DFT results

- SrMn2H6 (P6/mmm), double counting: fixed, kelvin: 600: PBEsol+DMFT at 600 K with a fixed double counting spectral weight on magnetic ions normalised to the total at the poorer edge of the DMFT energy gap, assigned 0 if there is no gap or a broad band sets it 0.0 %